First-principles data

otherwise H-covered Si0.75Ge0.25(001)-2×1, strained to the lattice of Si (−1.0%), reaction Si2H6(g) → SiH3* + SiH3* (dissociative adsorption) at the two atoms of one dimer (bare Ge and bare Ge), 2.36 nm² cell / transition-state theory on HSE06-D3(BJ)//r2SCAN+rVV10 (remark: r2SCAN+rVV10 missed its lab check on barriers; one random arrangement of the alloy) / log10 of the rate constant in s⁻¹ from the adsorbed state at 800 °C 10.3 / log10 of the rate constant in s⁻¹ from the adsorbed state at 1000 °C 10.5